Computed values

α-quartz SiO2(0001) slab at a geminal hydroxyl coverage of 9.7 OH/nm², etch step (*O)Si(OH)3 + H2O(g) → *OH + Si(OH)4(g) (H2O breaking the last Si-O back bond; once the site has reacted with 1 H2O), 1.44 nm² cell / RPBE//r2SCAN+rVV10 (remark: not checked against measurements) / energy of adsorption before reaction (negative = favourable): -0.29 eV / E(separated products) − E(separated reactants): 0.12 eV / ΔE_rxn (separated reactants → separated products, best site found): -0.14 eV / relative energy of the adsorbed product state (separated reactants = 0): -0.26 eV
H-terminated Si(111) (one H per surface Si atom), etch step (*Si)SiBr3 + HCl(g) → *SiH + SiBr3Cl(g) (HCl breaking the last Si-Si back bond), 1.15 nm² cell / HSE06-D3(BJ)//r2SCAN+rVV10 (remark: not checked against measurements) / energy of adsorption before reaction (negative = favourable): -0.25 eV / E(separated products) − E(separated reactants): -0.05 eV / relative energy of the adsorbed product state (separated reactants = 0): -0.40 eV / energy required to desorb the volatile reaction product: 0.35 eV